- dehydrated amorphous SiO2 surface exposing strained silicon atoms and bearing 1.4 free OH groups per square nanometer, C atom (in C4H10Al; bonded to 2 H, C and Al; one of 2 alike) of reacted AlEt3 (split into C4H10Al (on O) and C2H5 (on Si)), surface coverage 0.69 nm⁻²: HSE06 ΔSCF on r²SCAN+rVV10 geometries (remark: its lab check passed, but had no case like this; one small patch, and a learned potential made the glass; the surface is metastable, as it has a lower form; other products may be lower) C 1s binding energy (referenced to the vacuum level of the adsorbate-free surface, calibrated to one measured line) 289.21 eV